First-principles data

HSE12 predicts that GaAlS$_{2}$Se [Cm] has a lowest ω$_{opt}$(Γ) (< 0 if imaginary) of 90.65 cm-1.